Relaxed structures from a DFT study of Sn substituting for Al at the coincidence interface of Al-terminated θ-CuAl2(001) with two sheets of graphene

They can include metastable forms and reference structures, such as a clean host or a free molecule. Learned potentials proposed many of the starting structures, and made any amorphous part.

A periodic cell (Al63Cu32Sn), relaxed in r2SCAN+rVV10:
96
Lattice="11.9776 0 0 0 11.9776 0 0 0 9.5793" pbc="T T T"
Al 8.03 0.957 0
Al 9.878 5.076 0
Al 2.051 6.968 -0.001
Al 5.041 8.036 0
Al 11.021 8.054 0
Cu 0.012 -0.001 1.199
Cu 6 0 1.198
Cu 3.039 2.971 1.208
Cu 8.982 3.006 1.201
Cu 5.994 5.997 1.197
Cu 11.954 6.033 1.209
Cu 3.002 8.989 1.198
Cu 8.983 8.995 1.197
Al 3.953 0.938 2.399
Al 9.937 0.953 2.413
Al 0.96 2.007 2.448
Al 6.94 2.042 2.392
Al 5.043 3.956 2.398
Al 10.99 3.952 2.449
Al 8.024 5.041 2.4
Al 2.07 5.065 2.439
Al 9.923 6.949 2.4
Al 3.963 6.956 2.392
Al 0.961 8.038 2.399
Al 6.945 8.037 2.396
Al 5.042 9.939 2.397
Al 11.025 9.934 2.391
Al 2.046 11.019 2.4
Al 8.034 11.03 2.396
Cu 5.993 0.002 3.592
Cu 2.995 2.994 3.593
Cu 8.964 2.993 3.597
Cu -0.001 5.989 3.595
Cu 5.989 5.996 3.592
Cu 3.002 8.983 3.592
Cu 8.985 8.988 3.59
Cu 11.976 11.959 3.596
Al 2.055 0.933 4.789
Al 8.028 0.949 4.791
Al 5.034 2.04 4.789
Al 11.016 2.033 4.789
Al 0.941 3.936 4.788
Al 6.927 3.949 4.788
Al 3.954 5.038 4.787
Al 9.918 5.05 4.789
Al 2.043 6.947 4.788
Al 8.026 6.952 4.787
Al 5.046 8.041 4.788
Al 11.022 8.029 4.789
Al 0.955 9.921 4.787
Al 6.946 9.941 4.788
Al 3.959 11.021 4.788
Al 9.934 11.022 4.788
Cu 5.993 0.001 5.985
Cu 2.993 2.995 5.982
Cu 8.962 2.994 5.981
Cu 0.001 5.987 5.984
Cu 5.99 5.995 5.985
Cu 3.001 8.983 5.985
Cu 8.983 8.987 5.985
Cu -0.001 11.957 5.98
Al 0.959 2.007 7.128
Al 10.99 3.952 7.129
Al 2.072 5.066 7.141
Al 3.954 0.938 7.176
Al 9.935 0.952 7.161
Al 6.939 2.043 7.186
Al 5.043 3.957 7.178
Al 8.025 5.041 7.178
Al 9.922 6.948 7.176
Al 3.963 6.956 7.185
Al 0.962 8.038 7.178
Al 6.946 8.037 7.178
Al 5.042 9.939 7.179
Al 11.024 9.933 7.184
Al 2.045 11.019 7.178
Al 8.034 11.029 7.18
Cu 0.011 -0.001 8.377
Cu 5.999 0.001 8.38
Cu 3.04 2.969 8.368
Cu 8.982 3.006 8.377
Cu 5.994 5.998 8.378
Cu 11.954 6.035 8.37
Cu 3.004 8.988 8.379
Cu 8.984 8.993 8.379
Al 2.081 0.894 9.577
Al 10.912 1.93 9.578
Al 5.059 2.037 9.578
Sn 0.871 3.864 9.577
Al 6.944 3.957 9.578
Al 3.973 5.046 9.577
Al 8.008 6.975 9.578
Al 0.964 9.938 9.577
Al 6.944 9.939 9.577
Al 3.982 11.003 9.578
Al 9.941 11.027 9.577

A periodic cell (Al59C80Cu30Sn), relaxed in r2SCAN+rVV10 with the first 58 atoms held:
170
Lattice="5.9905 5.9905 0 -11.981 5.9905 0 -0.4196 -0.4196 19.7198" pbc="T T T"
C -1.664 1.918 14.944
C -3.055 2.309 14.935
C 0.729 2.502 14.941
C -0.66 2.914 14.92
C -5.859 3.106 14.927
C -7.25 3.51 14.918
C -1.061 4.307 14.917
C -2.451 4.716 14.936
C -7.655 4.902 14.927
C -9.041 5.315 14.938
C -0.06 5.302 14.94
C -5.254 5.507 14.93
C 3.722 5.499 14.941
C 2.335 5.91 14.925
C -2.864 6.102 14.932
C -4.254 6.506 14.918
C -9.45 6.704 14.92
C -10.842 7.105 14.925
C 1.934 7.302 14.92
C -8.452 7.706 14.935
C 0.545 7.71 14.938
C -4.659 7.897 14.932
C -6.044 8.309 14.936
C -2.257 8.504 14.942
C -8.843 9.097 14.944
C -6.454 9.7 14.917
C -7.846 10.1 14.92
C -5.459 10.701 14.94
C -1.261 0.516 14.996
C 1.737 3.51 14.996
C -3.456 3.708 14.985
C -4.858 4.113 14.963
C 1.332 4.911 14.953
C -6.648 5.902 14.963
C -11.84 6.102 14.953
C -0.46 6.701 14.998
C -1.862 7.109 14.981
C -7.053 7.305 14.985
C -3.652 8.898 14.981
C -4.059 10.301 14.998
Cu -1.098 0.675 17.244
Cu 1.895 3.673 17.244
Cu -3.961 3.789 17.232
Cu -6.971 6.799 17.232
Cu -0.973 6.787 17.231
Cu -3.974 9.788 17.231
Al -3.086 1.701 18.49
Al -6.033 2.825 18.484
Al -0.11 2.755 18.494
Al -7.935 4.728 18.484
Al -1.942 4.727 18.487
Al 3.975 4.66 18.494
Al -10.982 5.792 18.486
Al -4.933 5.828 18.483
Al 1.022 5.769 18.486
Al -9.06 7.675 18.49
Al -3.03 7.73 18.478
Al -6.034 8.819 18.487
Al 1.44 2.105 1.099
Al -1.549 3.221 1.095
Al -5.625 5.138 1.091
Al 0.337 5.123 1.103
Al -8.623 6.225 1.101
Al -2.639 6.231 1.098
Al 3.322 6.211 1.099
Al -4.53 8.124 1.096
Al 1.454 8.13 1.102
Al -7.537 9.209 1.096
Al -1.532 9.226 1.107
Al -5.641 11.101 1.102
Cu -0.61 1.172 2.28
Cu -3.592 4.184 2.292
Cu 2.391 4.161 2.28
Cu -6.577 7.168 2.291
Cu -0.594 7.175 2.289
Cu -3.587 10.167 2.288
Al -2.635 2.151 3.468
Al -5.62 3.216 3.476
Al 0.357 3.208 3.458
Al -7.545 5.143 3.476
Al -1.565 5.144 3.473
Al 4.427 5.129 3.458
Al -10.545 6.209 3.459
Al -4.554 6.206 3.489
Al 1.439 6.207 3.459
Al -8.611 8.126 3.467
Al -2.635 8.126 3.463
Al -5.619 9.196 3.471
Cu -0.602 1.178 4.662
Cu -3.588 4.182 4.694
Cu 2.397 4.169 4.663
Cu -6.58 7.174 4.694
Cu -0.593 7.166 4.683
Cu -3.597 10.169 4.682
Al -4.531 2.124 5.838
Al 1.45 2.12 5.809
Al -1.532 3.22 5.83
Al 0.356 5.106 5.817
Al -8.639 6.229 5.837
Al 3.34 6.221 5.81
Al -7.54 9.227 5.829
Al -1.526 9.235 5.784
Al -5.66 11.121 5.817
Al -5.621 5.144 5.864
Al -2.635 6.218 5.866
Al -4.542 8.126 5.865
Cu -0.601 1.183 7.099
Cu -3.565 4.146 7.148
Cu 2.402 4.17 7.097
Cu -0.587 7.142 7.125
Cu -6.616 7.196 7.149
Cu -3.622 10.173 7.122
Al -2.674 2.065 8.083
Al -5.686 3.232 8.075
Al 0.414 3.167 8.121
Al -1.402 5.002 8.054
Al -7.537 5.08 8.077
Al 4.388 5.185 8.12
Al -10.533 6.249 8.084
Al 1.481 6.217 8.085
Al -8.7 8.091 8.082
Al -2.529 8.236 8.094
Al -5.762 9.355 8.054
Sn -4.479 6.28 8.385
C -1.212 0.536 11.634
C -2.605 0.94 11.632
C -0.209 1.54 11.632
C -3.009 2.333 11.627
C -4.403 2.738 11.628
C -0.613 2.932 11.631
C -2.006 3.336 11.63
C -7.203 3.532 11.643
C 1.783 3.532 11.634
C -8.595 3.936 11.635
C 0.39 3.936 11.633
C -4.807 4.131 11.648
C 2.786 4.535 11.632
C -2.411 4.729 11.637
C -9 5.329 11.624
C -0.014 5.328 11.628
C -10.393 5.734 11.621
C -1.407 5.733 11.631
C -6.604 5.928 11.648
C 2.383 5.927 11.628
C -7.997 6.332 11.628
C 0.989 6.332 11.621
C -10.798 7.127 11.628
C -1.812 7.127 11.643
C -8.402 7.725 11.627
C 0.584 7.725 11.624
C -9.795 8.13 11.632
C -0.808 8.13 11.635
C -6.005 8.324 11.637
C -7.398 8.729 11.63
C -3.608 8.923 11.642
C -5.002 9.328 11.631
C -7.802 10.121 11.632
C -5.406 10.72 11.629
C -6.799 11.125 11.633
C -6.2 4.535 11.65
C -3.803 5.133 11.656
C -4.207 6.527 11.666
C -5.601 6.931 11.656
C -3.204 7.531 11.659
Cu -1.042 0.731 19.614
Cu 1.95 3.729 19.615
Cu -3.998 3.767 19.608
Cu -6.993 6.763 19.607
Cu -1.005 6.764 19.608
Cu -3.996 9.755 19.608

A periodic cell (Al59C80Cu30Sn), relaxed in r2SCAN+rVV10 with the first 58 atoms held:
170
Lattice="5.9905 5.9905 0 -11.981 5.9905 0 -0.4196 -0.4196 19.7198" pbc="T T T"
C -1.664 1.918 14.944
C -3.055 2.309 14.935
C 0.729 2.502 14.941
C -0.66 2.914 14.92
C -5.859 3.106 14.927
C -7.25 3.51 14.918
C -1.061 4.307 14.917
C -2.451 4.716 14.936
C -7.655 4.902 14.927
C -9.041 5.315 14.938
C -0.06 5.302 14.94
C -5.254 5.507 14.93
C 3.722 5.499 14.941
C 2.335 5.91 14.925
C -2.864 6.102 14.932
C -4.254 6.506 14.918
C -9.45 6.704 14.92
C -10.842 7.105 14.925
C 1.934 7.302 14.92
C -8.452 7.706 14.935
C 0.545 7.71 14.938
C -4.659 7.897 14.932
C -6.044 8.309 14.936
C -2.257 8.504 14.942
C -8.843 9.097 14.944
C -6.454 9.7 14.917
C -7.846 10.1 14.92
C -5.459 10.701 14.94
C -1.261 0.516 14.996
C 1.737 3.51 14.996
C -3.456 3.708 14.985
C -4.858 4.113 14.963
C 1.332 4.911 14.953
C -6.648 5.902 14.963
C -11.84 6.102 14.953
C -0.46 6.701 14.998
C -1.862 7.109 14.981
C -7.053 7.305 14.985
C -3.652 8.898 14.981
C -4.059 10.301 14.998
Cu -1.098 0.675 17.244
Cu 1.895 3.673 17.244
Cu -3.961 3.789 17.232
Cu -6.971 6.799 17.232
Cu -0.973 6.787 17.231
Cu -3.974 9.788 17.231
Al -3.086 1.701 18.49
Al -6.033 2.825 18.484
Al -0.11 2.755 18.494
Al -7.935 4.728 18.484
Al -1.942 4.727 18.487
Al 3.975 4.66 18.494
Al -10.982 5.792 18.486
Al -4.933 5.828 18.483
Al 1.022 5.769 18.486
Al -9.06 7.675 18.49
Al -3.03 7.73 18.478
Al -6.034 8.819 18.487
Al 1.434 2.111 1.11
Al -1.543 3.214 1.095
Al -5.631 5.133 1.083
Al 0.343 5.115 1.105
Al -8.631 6.23 1.095
Al -2.634 6.227 1.098
Al 3.333 6.2 1.114
Al -4.531 8.126 1.091
Al 1.463 8.12 1.098
Al -7.542 9.212 1.097
Al -1.531 9.226 1.101
Al -5.641 11.105 1.106
Cu -0.603 1.168 2.302
Cu -3.584 4.173 2.278
Cu 2.391 4.158 2.303
Cu -6.581 7.173 2.277
Cu -0.585 7.169 2.282
Cu -3.587 10.169 2.281
Al -2.623 2.137 3.47
Al -5.621 3.212 3.462
Al 0.368 3.195 3.501
Al -7.542 5.137 3.457
Al -1.546 5.128 3.455
Al 4.424 5.131 3.493
Al -10.544 6.203 3.473
Al -4.549 6.204 3.454
Al 1.441 6.194 3.472
Al -8.617 8.126 3.473
Al -2.622 8.131 3.455
Al -5.62 9.201 3.462
Cu -0.591 1.171 4.7
Cu -3.582 4.168 4.668
Cu 2.397 4.163 4.701
Cu -6.58 7.165 4.668
Cu -0.589 7.162 4.673
Cu -3.583 10.159 4.671
Al -4.531 2.12 5.82
Al -1.534 3.219 5.848
Al -5.638 5.111 5.813
Al -8.63 6.218 5.82
Al -2.647 6.223 5.791
Al -4.53 8.107 5.816
Al -7.52 9.208 5.842
Al -1.528 9.214 5.821
Al -5.63 11.098 5.842
Al 1.446 2.129 5.871
Al 0.354 5.114 5.853
Al 3.353 6.211 5.864
Cu -3.588 4.167 7.106
Cu -6.57 7.152 7.109
Cu -0.592 7.167 7.113
Cu -3.571 10.146 7.11
Cu -0.601 1.143 7.15
Cu 2.437 4.18 7.151
Al -2.707 2.095 8.076
Al -5.663 3.252 8.072
Al 4.544 5.029 8.094
Al -7.5 5.094 8.073
Al -1.624 5.2 8.092
Al -10.469 6.206 8.097
Al -4.508 6.23 8.067
Al 1.485 6.283 8.078
Al -8.627 8.054 8.092
Al -2.673 8.071 8.06
Al -5.603 9.182 8.112
Sn 0.337 3.242 8.421
C -1.2 0.628 11.642
C -2.593 1.031 11.636
C 1.195 1.228 11.645
C 2.198 2.231 11.649
C -2.997 2.424 11.629
C -4.391 2.83 11.622
C -1.994 3.428 11.642
C -7.19 3.623 11.632
C -8.583 4.027 11.626
C -4.795 4.223 11.629
C 4.191 4.222 11.63
C -6.188 4.626 11.634
C 2.799 4.626 11.642
C -2.399 4.821 11.631
C -3.792 5.226 11.628
C 5.195 5.225 11.631
C -8.987 5.42 11.622
C -0.002 5.42 11.645
C -10.381 5.825 11.624
C -1.395 5.825 11.631
C -6.591 6.019 11.627
C 2.395 6.019 11.634
C -7.984 6.423 11.623
C 1.002 6.424 11.628
C -4.196 6.619 11.629
C -5.588 7.022 11.623
C -1.8 7.218 11.631
C -3.192 7.622 11.632
C -8.389 7.817 11.627
C 0.597 7.817 11.621
C -0.796 8.221 11.628
C -5.993 8.415 11.616
C -7.386 8.82 11.623
C -3.596 9.014 11.626
C -4.989 9.419 11.616
C -5.394 10.812 11.625
C -0.197 1.631 11.655
C -0.602 3.024 11.663
C 1.796 3.624 11.659
C 0.402 4.028 11.666
Cu -1.041 0.73 19.622
Cu 1.951 3.729 19.623
Cu -3.998 3.765 19.602
Cu -6.995 6.764 19.6
Cu -1.004 6.763 19.606
Cu -3.997 9.757 19.605

A periodic cell (Al59C80Cu30Sn), relaxed in r2SCAN+rVV10 with the first 58 atoms held:
170
Lattice="5.9905 5.9905 0 -11.981 5.9905 0 -0.4196 -0.4196 19.7198" pbc="T T T"
C -1.664 1.918 14.944
C -3.055 2.309 14.935
C 0.729 2.502 14.941
C -0.66 2.914 14.92
C -5.859 3.106 14.927
C -7.25 3.51 14.918
C -1.061 4.307 14.917
C -2.451 4.716 14.936
C -7.655 4.902 14.927
C -9.041 5.315 14.938
C -0.06 5.302 14.94
C -5.254 5.507 14.93
C 3.722 5.499 14.941
C 2.335 5.91 14.925
C -2.864 6.102 14.932
C -4.254 6.506 14.918
C -9.45 6.704 14.92
C -10.842 7.105 14.925
C 1.934 7.302 14.92
C -8.452 7.706 14.935
C 0.545 7.71 14.938
C -4.659 7.897 14.932
C -6.044 8.309 14.936
C -2.257 8.504 14.942
C -8.843 9.097 14.944
C -6.454 9.7 14.917
C -7.846 10.1 14.92
C -5.459 10.701 14.94
C -1.261 0.516 14.996
C 1.737 3.51 14.996
C -3.456 3.708 14.985
C -4.858 4.113 14.963
C 1.332 4.911 14.953
C -6.648 5.902 14.963
C -11.84 6.102 14.953
C -0.46 6.701 14.998
C -1.862 7.109 14.981
C -7.053 7.305 14.985
C -3.652 8.898 14.981
C -4.059 10.301 14.998
Cu -1.098 0.675 17.244
Cu 1.895 3.673 17.244
Cu -3.961 3.789 17.232
Cu -6.971 6.799 17.232
Cu -0.973 6.787 17.231
Cu -3.974 9.788 17.231
Al -3.086 1.701 18.49
Al -6.033 2.825 18.484
Al -0.11 2.755 18.494
Al -7.935 4.728 18.484
Al -1.942 4.727 18.487
Al 3.975 4.66 18.494
Al -10.982 5.792 18.486
Al -4.933 5.828 18.483
Al 1.022 5.769 18.486
Al -9.06 7.675 18.49
Al -3.03 7.73 18.478
Al -6.034 8.819 18.487
Al 1.44 2.1 1.095
Al -1.553 3.216 1.094
Al -5.632 5.131 1.09
Al 0.331 5.123 1.106
Al -8.625 6.217 1.106
Al -2.639 6.23 1.101
Al 3.319 6.209 1.095
Al -4.53 8.123 1.1
Al 1.448 8.127 1.107
Al -7.542 9.206 1.093
Al -1.54 9.219 1.115
Al -5.641 11.095 1.103
Cu -0.611 1.162 2.274
Cu -3.595 4.181 2.292
Cu 2.381 4.16 2.275
Cu -6.58 7.165 2.29
Cu -0.601 7.176 2.304
Cu -3.585 10.16 2.304
Al 0.348 3.2 3.449
Al 4.421 5.12 3.448
Al -2.642 2.132 3.454
Al -5.627 3.205 3.489
Al -7.556 5.134 3.487
Al -1.564 5.145 3.478
Al -10.55 6.188 3.47
Al -4.547 6.213 3.472
Al 1.418 6.203 3.47
Al -8.63 8.119 3.453
Al -2.627 8.135 3.502
Al -5.617 9.195 3.476
Cu -0.603 1.162 4.652
Cu -3.589 4.162 4.687
Cu 2.382 4.167 4.652
Cu -6.6 7.172 4.685
Cu -0.611 7.163 4.716
Cu -3.599 10.15 4.715
Al -4.542 2.109 5.845
Al 1.444 2.116 5.795
Al -1.525 3.205 5.806
Al -5.661 5.102 5.783
Al 0.344 5.105 5.829
Al -8.655 6.218 5.843
Al 3.334 6.216 5.795
Al -7.554 9.233 5.804
Al -5.659 11.109 5.83
Al -2.651 6.189 5.872
Al -4.572 8.11 5.868
Al -1.567 9.192 5.89
Cu -0.595 1.166 7.081
Cu -3.566 4.147 7.132
Cu 2.385 4.176 7.078
Cu -6.616 7.194 7.131
Cu -0.593 7.131 7.186
Cu -3.633 10.169 7.183
Al -1.393 4.924 8.046
Al -5.84 9.364 8.047
Al -2.634 2.079 8.077
Al 0.451 3.111 8.142
Al -5.651 3.25 8.085
Al -7.514 5.11 8.084
Al 4.33 5.223 8.143
Al 1.505 6.235 8.085
Al -10.513 6.274 8.084
Al -8.685 8.131 8.077
Al -4.791 5.972 8.193
Sn -2.838 7.93 8.338
C -2.638 0.948 11.63
C -0.242 1.546 11.622
C -1.634 1.951 11.625
C 0.762 2.55 11.624
C -4.434 2.745 11.629
C -5.828 3.15 11.633
C -2.038 3.345 11.629
C -3.431 3.748 11.629
C -8.629 3.944 11.641
C 0.357 3.944 11.63
C -1.035 4.348 11.634
C -6.232 4.542 11.637
C 2.753 4.542 11.622
C -7.624 4.947 11.633
C 1.361 4.946 11.626
C -3.835 5.141 11.632
C -5.229 5.545 11.629
C 3.757 5.546 11.624
C -10.424 5.74 11.628
C -1.44 5.74 11.637
C -11.818 6.145 11.626
C -2.833 6.144 11.646
C -8.029 6.34 11.629
C 0.957 6.34 11.628
C -9.421 6.744 11.632
C -0.436 6.745 11.636
C -5.633 6.94 11.632
C -7.026 7.344 11.629
C 1.961 7.343 11.632
C -4.63 7.942 11.646
C -9.826 8.136 11.63
C -0.84 8.136 11.641
C -7.429 8.736 11.629
C -8.823 9.14 11.626
C -5.034 9.335 11.638
C -6.427 9.739 11.635
C -4.03 10.338 11.636
C -6.831 11.131 11.63
C -3.237 7.537 11.657
C -2.233 8.541 11.651
Cu -1.043 0.729 19.611
Cu 1.948 3.728 19.612
Cu -4 3.766 19.608
Cu -6.994 6.761 19.607
Cu -1.007 6.764 19.616
Cu -3.997 9.753 19.616

A periodic cell (Al59C80Cu30Sn), relaxed in r2SCAN+rVV10 with the first 58 atoms held:
170
Lattice="5.9905 5.9905 0 -11.981 5.9905 0 -0.4196 -0.4196 19.7198" pbc="T T T"
C -1.664 1.918 14.944
C -3.055 2.309 14.935
C 0.729 2.502 14.941
C -0.66 2.914 14.92
C -5.859 3.106 14.927
C -7.25 3.51 14.918
C -1.061 4.307 14.917
C -2.451 4.716 14.936
C -7.655 4.902 14.927
C -9.041 5.315 14.938
C -0.06 5.302 14.94
C -5.254 5.507 14.93
C 3.722 5.499 14.941
C 2.335 5.91 14.925
C -2.864 6.102 14.932
C -4.254 6.506 14.918
C -9.45 6.704 14.92
C -10.842 7.105 14.925
C 1.934 7.302 14.92
C -8.452 7.706 14.935
C 0.545 7.71 14.938
C -4.659 7.897 14.932
C -6.044 8.309 14.936
C -2.257 8.504 14.942
C -8.843 9.097 14.944
C -6.454 9.7 14.917
C -7.846 10.1 14.92
C -5.459 10.701 14.94
C -1.261 0.516 14.996
C 1.737 3.51 14.996
C -3.456 3.708 14.985
C -4.858 4.113 14.963
C 1.332 4.911 14.953
C -6.648 5.902 14.963
C -11.84 6.102 14.953
C -0.46 6.701 14.998
C -1.862 7.109 14.981
C -7.053 7.305 14.985
C -3.652 8.898 14.981
C -4.059 10.301 14.998
Cu -1.098 0.675 17.244
Cu 1.895 3.673 17.244
Cu -3.961 3.789 17.232
Cu -6.971 6.799 17.232
Cu -0.973 6.787 17.231
Cu -3.974 9.788 17.231
Al -3.086 1.701 18.49
Al -6.033 2.825 18.484
Al -0.11 2.755 18.494
Al -7.935 4.728 18.484
Al -1.942 4.727 18.487
Al 3.975 4.66 18.494
Al -10.982 5.792 18.486
Al -4.933 5.828 18.483
Al 1.022 5.769 18.486
Al -9.06 7.675 18.49
Al -3.03 7.73 18.478
Al -6.034 8.819 18.487
Al 1.439 2.105 1.105
Al -1.543 3.214 1.095
Al -5.631 5.133 1.082
Al 0.342 5.117 1.104
Al -8.626 6.225 1.098
Al -2.639 6.231 1.099
Al 3.332 6.202 1.105
Al -4.533 8.127 1.101
Al 1.459 8.124 1.096
Al -7.543 9.211 1.097
Al -1.532 9.228 1.1
Al -5.643 11.104 1.106
Cu -0.606 1.167 2.292
Cu -3.586 4.179 2.276
Cu 2.391 4.16 2.293
Cu -6.585 7.173 2.287
Cu -0.591 7.172 2.28
Cu -3.588 10.172 2.29
Al -2.63 2.139 3.465
Al -5.626 3.219 3.452
Al 0.362 3.199 3.478
Al -7.55 5.143 3.48
Al -1.549 5.132 3.46
Al 4.422 5.133 3.478
Al -10.548 6.207 3.473
Al -4.557 6.206 3.457
Al 1.438 6.2 3.465
Al -8.621 8.127 3.473
Al -2.626 8.139 3.458
Al -5.622 9.204 3.476
Cu -0.599 1.174 4.689
Cu -3.593 4.177 4.666
Cu 2.394 4.168 4.689
Cu -6.588 7.166 4.679
Cu -0.599 7.174 4.668
Cu -3.586 10.166 4.682
Al -4.528 2.116 5.792
Al 1.447 2.124 5.845
Al -1.54 3.231 5.828
Al -5.646 5.12 5.831
Al 0.342 5.123 5.829
Al -2.643 6.219 5.815
Al 3.343 6.218 5.844
Al -4.537 8.113 5.833
Al -7.533 9.218 5.84
Al -1.538 9.224 5.837
Al -5.644 11.109 5.841
Al -8.625 6.211 5.852
Cu -0.608 1.189 7.141
Cu -3.591 4.173 7.103
Cu 2.39 4.183 7.14
Cu -6.574 7.191 7.118
Cu -0.599 7.173 7.107
Cu -3.613 10.149 7.119
Al -2.692 2.105 8.077
Al -5.58 3.172 8.068
Al 0.295 3.283 8.078
Al -1.54 5.121 8.092
Al 4.478 5.092 8.095
Al -4.482 6.246 8.059
Al -10.525 6.255 8.094
Al 1.463 6.257 8.083
Al -8.677 8.105 8.091
Al -2.685 8.053 8.052
Al -5.67 9.246 8.1
Sn -7.553 5.143 8.432
C -1.233 0.518 11.623
C -0.23 1.522 11.622
C -3.03 2.315 11.612
C -4.424 2.72 11.618
C -0.634 2.914 11.616
C -2.027 3.319 11.61
C 1.762 3.514 11.625
C 0.369 3.918 11.618
C -4.828 4.113 11.634
C 2.766 4.517 11.622
C -2.432 4.711 11.609
C -3.824 5.116 11.623
C -9.021 5.311 11.647
C -0.035 5.311 11.613
C -10.414 5.715 11.629
C -1.427 5.715 11.609
C 2.362 5.909 11.616
C 0.969 6.314 11.609
C -4.228 6.509 11.63
C -5.621 6.913 11.636
C 3.365 6.912 11.619
C -10.819 7.109 11.628
C -1.833 7.109 11.625
C -3.225 7.513 11.633
C -8.422 7.707 11.636
C 0.564 7.707 11.617
C -9.816 8.112 11.633
C -0.829 8.112 11.631
C -6.026 8.306 11.623
C -7.419 8.711 11.625
C -3.629 8.905 11.635
C -5.022 9.31 11.621
C -2.626 9.908 11.649
C -7.823 10.103 11.623
C -5.427 10.703 11.625
C -6.819 11.107 11.623
C -7.223 3.514 11.654
C -6.22 4.517 11.659
C -6.624 5.91 11.657
C -8.018 6.314 11.652
Cu -1.04 0.73 19.616
Cu 1.952 3.727 19.617
Cu -3.996 3.767 19.601
Cu -6.994 6.763 19.606
Cu -1.005 6.762 19.605
Cu -3.997 9.755 19.611

A periodic cell (Al59C80Cu30Sn), relaxed in r2SCAN+rVV10 with the first 58 atoms held:
170
Lattice="5.9905 5.9905 0 -11.981 5.9905 0 -0.4196 -0.4196 19.7198" pbc="T T T"
C -1.664 1.918 14.944
C -3.055 2.309 14.935
C 0.729 2.502 14.941
C -0.66 2.914 14.92
C -5.859 3.106 14.927
C -7.25 3.51 14.918
C -1.061 4.307 14.917
C -2.451 4.716 14.936
C -7.655 4.902 14.927
C -9.041 5.315 14.938
C -0.06 5.302 14.94
C -5.254 5.507 14.93
C 3.722 5.499 14.941
C 2.335 5.91 14.925
C -2.864 6.102 14.932
C -4.254 6.506 14.918
C -9.45 6.704 14.92
C -10.842 7.105 14.925
C 1.934 7.302 14.92
C -8.452 7.706 14.935
C 0.545 7.71 14.938
C -4.659 7.897 14.932
C -6.044 8.309 14.936
C -2.257 8.504 14.942
C -8.843 9.097 14.944
C -6.454 9.7 14.917
C -7.846 10.1 14.92
C -5.459 10.701 14.94
C -1.261 0.516 14.996
C 1.737 3.51 14.996
C -3.456 3.708 14.985
C -4.858 4.113 14.963
C 1.332 4.911 14.953
C -6.648 5.902 14.963
C -11.84 6.102 14.953
C -0.46 6.701 14.998
C -1.862 7.109 14.981
C -7.053 7.305 14.985
C -3.652 8.898 14.981
C -4.059 10.301 14.998
Cu -1.098 0.675 17.244
Cu 1.895 3.673 17.244
Cu -3.961 3.789 17.232
Cu -6.971 6.799 17.232
Cu -0.973 6.787 17.231
Cu -3.974 9.788 17.231
Al -3.086 1.701 18.49
Al -6.033 2.825 18.484
Al -0.11 2.755 18.494
Al -7.935 4.728 18.484
Al -1.942 4.727 18.487
Al 3.975 4.66 18.494
Al -10.982 5.792 18.486
Al -4.933 5.828 18.483
Al 1.022 5.769 18.486
Al -9.06 7.675 18.49
Al -3.03 7.73 18.478
Al -6.034 8.819 18.487
Al 1.438 2.106 1.109
Al -1.538 3.209 1.097
Al -5.631 5.136 1.082
Al 0.347 5.115 1.103
Al -8.628 6.226 1.1
Al -2.641 6.235 1.088
Al 3.336 6.2 1.116
Al -4.534 8.132 1.104
Al 1.466 8.117 1.086
Al -7.541 9.211 1.101
Al -1.535 9.231 1.102
Al -5.636 11.107 1.114
Cu -0.599 1.161 2.309
Cu -3.581 4.175 2.265
Cu 2.394 4.154 2.303
Cu -6.584 7.175 2.288
Cu -0.588 7.173 2.269
Cu -3.591 10.174 2.3
Al -5.619 3.216 3.441
Al -1.545 5.133 3.441
Al -4.544 6.21 3.447
Al -2.618 2.133 3.468
Al 0.368 3.19 3.49
Al -7.553 5.142 3.473
Al 4.428 5.132 3.496
Al -10.548 6.199 3.505
Al 1.445 6.203 3.459
Al -8.627 8.116 3.477
Al -2.625 8.143 3.461
Al -5.615 9.203 3.484
Cu -3.58 4.17 4.642
Cu -0.593 7.172 4.646
Cu -0.587 1.172 4.719
Cu 2.393 4.173 4.701
Cu -6.574 7.16 4.684
Cu -3.581 10.168 4.708
Al -4.528 2.117 5.788
Al -1.542 3.233 5.824
Al -5.623 5.095 5.796
Al 0.331 5.131 5.814
Al -2.641 6.219 5.789
Al -4.522 8.11 5.839
Al -7.51 9.227 5.788
Al -1.522 9.206 5.823
Al 1.449 2.143 5.89
Al -8.61 6.216 5.872
Al 3.349 6.222 5.862
Al -5.611 11.126 5.886
Cu -3.582 4.164 7.064
Cu -6.564 7.128 7.127
Cu -0.598 7.169 7.074
Cu -0.614 1.205 7.19
Cu 2.37 4.186 7.153
Cu -3.548 10.136 7.17
Al -7.335 4.955 8.038
Al -2.708 2.115 8.084
Al -5.517 3.111 8.138
Al 0.186 3.413 8.054
Al 4.475 5.057 8.086
Al -1.654 5.232 8.144
Al -4.497 6.194 8.069
Al 1.44 6.265 8.082
Al -2.664 8.04 8.069
Al -8.446 8.283 8.147
Al -5.655 9.197 8.092
Sn -10.395 6.33 8.363
C -1.273 0.654 11.634
C -2.666 1.057 11.624
C 1.122 1.254 11.649
C -0.271 1.658 11.639
C 2.125 2.257 11.641
C -3.07 2.45 11.616
C -4.464 2.855 11.613
C -0.674 3.05 11.628
C -2.067 3.454 11.617
C -7.264 3.649 11.635
C 1.722 3.649 11.632
C -8.656 4.053 11.638
C 0.329 4.053 11.627
C -4.869 4.248 11.624
C 4.118 4.248 11.627
C -6.261 4.652 11.636
C 2.725 4.652 11.626
C -2.472 4.847 11.611
C -3.865 5.252 11.618
C 5.122 5.251 11.633
C -9.06 5.445 11.641
C -0.075 5.446 11.618
C -10.454 5.85 11.647
C -1.468 5.851 11.612
C -6.665 6.044 11.631
C 2.322 6.044 11.619
C -8.057 6.448 11.633
C 0.928 6.449 11.612
C -4.269 6.644 11.625
C -5.662 7.048 11.625
C -1.873 7.244 11.623
C -3.265 7.648 11.63
C -8.463 7.842 11.63
C 0.523 7.843 11.613
C -0.87 8.247 11.624
C -6.066 8.441 11.621
C -7.459 8.846 11.625
C -3.669 9.04 11.634
C -5.062 9.445 11.627
C -5.467 10.837 11.641
Cu -1.039 0.729 19.624
Cu 1.953 3.728 19.622
Cu -3.996 3.766 19.599
Cu -6.995 6.765 19.605
Cu -1.004 6.763 19.603
Cu -3.997 9.755 19.615
